| Compound | System | Method | γ$_{surf}$ [J m-2] |
|---|---|---|---|
| (111)-oriented CaF2-type Al$_2$Pt surface | t$_{film}$ = 10.2 Å | MEAM (force field) | 0.56 |